formula & symmetry & system & functional & remark & result \\
\hline
K$_{2}$H$_{2}$Se & #15 & - & DFT (PBEsol) & doubtful: two programs disagree under PBEsol; without LO-TO splitting & highest optical phonon frequency at Γ 3966 1/cm \\
PdMg$_{3}$Ca$_{2}$ & #166 & - & SevenNet-l3i5 (machine-learned potential) & - & incompressibility 37 GPa \\
ordered MgS$_{0.5}$Te$_{0.5}$ & #122 & - & hybrid DFT (HSE06) & - & computed E$_{g}$ (direct) 3.352 eV \\
ordered Mg$_{0.75}$Hg$_{0.25}$Se & #221 & - & WC & doubtful: it includes the strain energy of another functional's geometry & E$_{mix}$ (ref. MgSe and HgSe, both Fm$\bar{3}$m) 26.49 meV/atom \\
CuNiRuTi$_{3}$ & #99 & - & WC & - & density of states within about 0.4 eV of the Fermi energy 1.060 states/eV per atom \\
MgCa$_{2}$N$_{2}$ & #12 & -0.5% biaxial strain in the (001) plane & hybrid DFT (HSE06) & - & cell parameter a 11.42 Å; lattice parameter b 4.791 Å; unit-cell parameter c 7.411 Å; mass density 2.531 g cm⁻³; mean nearest-neighbor separation 2.165 Å; shortest bond length from Ca to its first coordination sphere 2.319 Å \\
Sn$_{3}$Ca$_{2}$O$_{8}$ & #12 & +2% uniaxial strain along [010], other dimensions held & DFT (PBEsol) & - & ε$_{s}$ 10 \\
AlMo$_{3}$Zr$_{2}$ & #166 & - & DFT (PBEsol) & - & C$_{33}$ 293.4 GPa; C$_{44}$ 57.83 GPa; isotropically averaged Drude plasma energy 5.003 eV; bare in-plane plasma frequency ω$_{p}$,ab 5.529 eV; unscreened plasma frequency along c 3.736 eV; product of resistivity and electron mean free path in the ab plane 7.949 10⁻¹⁶ Ω m² \\
Ga$_{2}$PdY & #166 & - & MACE-MPA-0 (machine-learned potential) & - & cell volume per atom 20 A^3/atom \\
NbMoTi$_{2}$C$_{4}$ & #99 & - & r2SCAN+SOC & - & formation enthalpy -0.7 eV/atom \\
Pt$_{2}$HfMg & #225 & - & hybrid DFT (HSE06) & - & density of states within about 0.2 eV of the Fermi energy 0.359 states/eV per atom; average v$_{F}$ 10.01 10⁵ m/s \\
α-Sn & Fd-3m & +0.8% uniaxial strain along [001] & LDA+SOC & - & density of states within about 0.2 eV of the Fermi energy 0.091 states/eV per atom \\